Simulation summary

Compound  Symmetry  System  Method  Remark  Result
W(110)/ZrC(110) interface  -  -  r2SCAN+rVV10  -  work of interfacial separation per unit area 4.36 J m⁻²; W_ad (capped at 2γ_metal) 4.36 J m⁻²; contact angle θ 83 degrees
InAlTe3  Cc  -  r2SCAN+rVV10  -  root-mean-square displacement of In along one axis at 298 K 0.129 angstrom; root-mean-square displacement of Al along one axis at 298 K 0.123 angstrom; root-mean-square displacement of Te along one axis at 298 K 0.126 angstrom
MgTiCo2  P4/mmm  -  DFT-r2SCAN  -  mean spins by Hirshfeld partitioning (Co) 1.07 μB
Fe2TiAl  P4/mmm  -  r2SCAN + spin-orbit coupling  -  orbital moment per Fe atom (M ∥ c) 0.041 μB; orbital moment per Ti atom (M ∥ c) -0.023 μB; orbital moment per Al atom (M ∥ c) -0.002 μB; Fe orbital moment for magnetization along the a axis 0.059 μB; Ti orbital moment for magnetization along the a axis -0.018 μB; Al orbital moment for magnetization along the a axis -0.002 μB
ZnSnP14  Pnma  -  r2SCAN + spin-orbit coupling  The undoped crystal's own electrons and holes change the coefficient by 10 μV/K or more up to 10¹⁸ per cm³ at 900 K, and the second set's often at heavier doping and lower temperature too. Those values hang on the gap, and on giving electrons and holes the same relaxation time. r2SCAN usually makes a gap too narrow. In the DFT code and without spin-orbit coupling, HSE06 gives these bands a gap of 1.88 eV  Seebeck coefficient at zero doping and 600 K with 1/τ(E) ∝ DOS(E) -371 uV/K
MnPtSnO6  P42nm  at 300 K  r2SCAN+U  -  intragrain lattice thermal conductivity along a for a grain size of 100 nm 12 W/(m·K); lattice thermal conductivity κ_L of an individual 100 nm crystallite along the b axis 12 W/(m·K); κ_L along c in a single 100 nm grain 12 W/(m·K)
CaVP4O12  C2/c  at 300 K  r2SCAN+U  -  median mean free path of heat carriers 13 nm; median v_g (heat carriers) 2.4 km/s; median lifetime of heat-carrying phonons 4.8 ps
Sr2GaNbO6  I4/m  point defect Vac(Nb)  r2SCAN with HSE06 band edges  -  (−1/0) level relative to the valence band maximum 1.71 eV; (−1/0) level's depth below the conduction band minimum 3.25 eV
CsPoF6  R-3m  -  DFT-r2SCAN  -  total magnetic moment per atom 0.00 μB per atom
AuIrSe2  R-3m  193Ir Mössbauer spectrum  DFT-r2SCAN  -  nuclear quadrupole splitting of Ir 2.16 mm/s; iridium electric field gradient (V_zz) 14.0 ×10²¹ V/m²; Ir-site field-gradient asymmetry parameter 0.00
Ca3Pb  Pm-3m  -  HSE06 + spin-orbit coupling  -  electrical conductivity per relaxation time σ/τ of the undoped material at 300 K 14 ×10¹⁸ per Ω m s; electrical conductivity per relaxation time σ/τ of the undoped material at 600 K 16 ×10¹⁸ per Ω m s; electrical conductivity per relaxation time σ/τ of the undoped material at 900 K 21 ×10¹⁸ per Ω m s
CsAuPaTe3  Cmcm  Mössbauer signal from 197Au nuclei  r2SCAN+rVV10  -  nuclear quadrupole splitting of Au -0.48 mm/s; gold electric field gradient (V_zz) -4.53 ×10²¹ V/m²; Au-site field-gradient asymmetry parameter 0.18
FeRhIr6  P4/mmm  -  r2SCAN + spin-orbit coupling  -  MAE per unit volume 0.22 MJ/m³; magnetocrystalline anisotropy (MCA) 0.16 meV per magnetic atom
Ba4AuZn3  Pmm2  Mössbauer signal from 197Au nuclei  DFT-r2SCAN  -  nuclear quadrupole splitting of Au -1.46 mm/s; gold electric field gradient (V_zz) -13.7 ×10²¹ V/m²; Au-site field-gradient asymmetry parameter 0.17
Ac2Mn2O3Se2  I4/mmm  -  r2SCAN + spin-orbit coupling  -  orbital moment per Mn atom (M ∥ c) 0.005 μB; Mn orbital moment for magnetization along the a axis 0.008 μB
AgAu3  P63/mmc  -  DFT-r2SCAN  -  gold electric field gradient (V_zz) -3.96 ×10²¹ V/m²; Au-site field-gradient asymmetry parameter 0.29; Au NQCC (absolute value) 52.4 MHz; highest nuclear quadrupole resonance frequency of gold 26.6 MHz